First-principles data

LaGaOS2 (Pbcm) was studied in DFT-r2SCAN, where its rms atomic displacement of lanthanum per Cartesian direction at 0 K equals 0.037 Å, its rms atomic displacement of gallium per Cartesian direction at 0 K equals 0.039 Å, its rms atomic displacement of oxygen per Cartesian direction at 0 K equals 0.055 Å and its rms atomic displacement of sulfur per Cartesian direction at 0 K equals 0.052 Å.
LaBiAl2O6 (Imm2) was studied in DFT-r2SCAN, where its frequency of the strongest Raman-active phonon equals 118 cm⁻¹, its percent of the area under the Raman spectrum due to the strongest band equals 25, its Raman scattering efficiency of the most intense mode equals 410 ×10⁻⁹ per cm per sr, its total Raman efficiency S_tot equals 1700 ×10⁻⁹ per cm per sr and its Tr(ε∞)/3 equals 4.96.
Ba3SrF8 (I4/mmm) was studied in DFT-r2SCAN, where its mean onsite force constant of the barium atoms equals 121 N/m, its mean onsite force constant of the strontium atoms equals 109 N/m and its mean onsite force constant of the fluorine atoms equals 60 N/m.
Within PBEsol+U, double perovskite Gd2MgIrO6 is found to have a static εr of 21.
Within DFT-HSE06, the Bi 4f7/2 level in β-bismuth(III) oxide is found to have a binding energy relative to the valence band maximum of 155.24 eV.
Hole transport in Bi2(SeO3)2(SeO4) (C2/c) was studied in r2SCAN+SOC (remark: The holes are so heavy that they may hop rather than move in bands, which the calculation assumes), where its (S²σ/τ)_max at room temperature equals 4.7 ×10¹⁰ W/(m K² s), its (S²σ/τ)_max at T = 600 K equals 4.3 ×10¹⁰ W/(m K² s) and its (S²σ/τ)_max at T = 900 K equals 4.7 ×10¹⁰ W/(m K² s).
Within r2SCAN+rVV10 and r2SCAN, MgHgSe2 (Pna21) is found to have a position of the strongest infrared absorption band of 291 cm⁻¹, an IR intensity of the most intense mode of 150 km/mol, an infrared intensity sum of 937 km/mol and a highest polar LO phonon frequency of 316 cm⁻¹.
Within r2SCAN+SOC, K3Cu3As2 (R-3m) (remark: The undoped crystal's own electrons and holes change the coefficient by 10 μV/K or more up to 10¹⁸ per cm³ at 900 K, and the second set's often at heavier doping and lower temperature too. Those values hang on the gap, and on giving electrons and holes the same relaxation time. r2SCAN usually makes a gap too narrow. HSE06 gives these bands a gap of 2.04 eV) is found to have a S_undoped(900 K) of -616 uV/K.
SrNi2F8 (C2) was studied in r2SCAN+U, where its vibrational Helmholtz energy A_vib at 50 K equals 55 meV per atom, its vibrational Helmholtz energy A_vib at 100 K equals 53 meV per atom, its vibrational Helmholtz energy A_vib at 200 K equals 42 meV per atom, its vibrational Helmholtz energy A_vib at 298 K equals 22 meV per atom, its vibrational Helmholtz energy A_vib at 600 K equals -77 meV per atom and its vibrational Helmholtz energy A_vib at 1000 K equals -265 meV per atom.
As measured, Ta2O5 (phase not stated) has a cohesive energy of 7.16 eV per atom (atomization enthalpy at 298 K, from measured heats, thermochemical cycle). Ta2O5 (Pmmn) was studied in DFT-r2SCAN, where its E_coh with spin-orbit coupling equals 7.25 eV per atom.
Electrons in La2Ag2O2TeSe (P4mm) was studied in r2SCAN+SOC, where its thermoelectric power (TEP) at room temperature with doping of 1e+18 per cubic centimetre equals -343 uV/K, its thermoelectric power (TEP) at room temperature with doping of 1e+19 per cubic centimetre equals -161 uV/K and its thermoelectric power (TEP) at room temperature with doping of 1e+20 per cubic centimetre equals -47 uV/K.
Mn2CrO4 (C2/c) was studied in r2SCAN+U and HSE06, where its static εr equals 10.
Within DFT-r2SCAN, Cu2HfSe3 (C2/m) is found to have a position of the strongest infrared absorption band of 107 cm⁻¹, an IR intensity of the most intense mode of 224 km/mol, an infrared intensity sum of 752 km/mol and a highest polar LO phonon frequency of 249 cm⁻¹.
Within DFT-HSE06, the Mg 2p3/2 level in magnesium silicide (Mg2Si) (Fm-3m) is found to have a binding energy relative to the valence band maximum of 50.00 eV.
Ru2Sb3P (Pm) (at 600 K) was studied in DFT-r2SCAN, where its lattice contribution to the thermal conductivity parallel to a equals 6.5 W/m-K, its κL,b equals 8.1 W/m-K and its κL along c equals 6.7 W/m-K.
Within r2SCAN+SOC, n-type conduction in Sc4C3 (I-43d) (remark: The undoped crystal's own electrons and holes change the coefficient by 10 μV/K or more up to 10¹⁸ per cm³ at 600 K and up to 10¹⁹ at 900 K, and the second set's often at heavier doping and lower temperature too. Those values, of which some even have their sign reversed, hang on the gap, and on giving electrons and holes the same relaxation time. r2SCAN usually makes a gap too narrow. HSE06 gives these bands a gap of 1.01 eV) is found to have a (S²σ/τ)_max at room temperature of 9.2 ×10¹⁰ W/(m K² s), a (S²σ/τ)_max at T = 600 K of 34 ×10¹⁰ W/(m K² s) and a (S²σ/τ)_max at T = 900 K of 56 ×10¹⁰ W/(m K² s).